Al12NbTa3 [Im-3m] by WC -> density of states within about 0.4 eV of the Fermi level 0.552 states/eV per atom
Sc8AsPBi6 [Immm], -0.5% biaxial strain in the (100) plane by LDA -> density of states within about 0.4 eV of the Fermi level 0.277 states/eV per atom
r-Al2Ti, at 10 GPa by SOGGA -> density of states within about 0.4 eV of the Fermi level 0.418 states/eV per atom
ZnMgRu2Cr [Pmmn], +2.25% biaxial strain in the (100) plane by optB88-vdW -> density of states within about 0.4 eV of the Fermi level 0.809 states/eV per atom
In4AuPdLa12 [P-62m], -2.25% biaxial strain in the (0001) plane, other dimensions held by PBEsol -> density of states within about 0.4 eV of the Fermi level 1.126 states/eV per atom, energy relative to the unstrained cell 10.87 meV/atom, mean in-plane stress, positive in tension -2.776 GPa
Bi2SnHf6 [P-6] by r2SCAN+SOC -> density of states within about 0.4 eV of the Fermi level 0.603 states/eV per atom
PdPt3Te8 [R-3m] by r2SCAN+D3(BJ) -> density of states within about 0.4 eV of the Fermi level 0.322 states/eV per atom
HoSe [I4/mmm], +3% uniaxial strain along [100], other dimensions held by PBEsol+SOC -> density of states within about 0.4 eV of the Fermi level 2.396 states/eV per atom, largest spin moment on one atom 3.254 μB, largest orbital moment on one atom, in size 3.949 μB
CrSnS2 [R-3m], spins up-up-down by WC -> density of states within about 0.4 eV of the Fermi level 0.532 states/eV per atom, spin polarisation near the Fermi level 19.98 %, largest spin moment on one atom 2.512 μB, energy relative to the parallel start -0.522 meV per Cr atom
PdSiTe [Pca21] by SCAN -> density of states within about 0.4 eV of the Fermi level 0.178 states/eV per atom